Computed values

| Crystal | Space group | Case | Functional | Remark | A_iso(²⁹Si) [MHz] | b(²⁹Si) (A∥ = a + 2b) [MHz] |
|---|---|---|---|---|---|---|
| diamond cubic elemental silicon | Fd-3m | interstitial Nb atom, charge +2, spin 3/2, about Td symmetry, nucleus: Si with 4 Si at 2.35 to 2.36 Å, 5.96 Å from the atom with the most spin, mean of 12 alike | DD-PBE0 on HSE06 geometries | sensitive to the k-mesh; the isotropic part lacks core polarization | -1.96 | -0.40 |